Within HISS, orthorhombic PtGe$_2$ (platinum digermanide) [Pnnm] ((001) in-plane biaxial strain of +1%) is found to have a density of states within about 0.2 eV of the Fermi level of 0.267 states/eV per atom, an energy relative to the unstrained cell of 3.683 meV/atom and a mean in-plane stress, positive in tension of 3.331 GPa.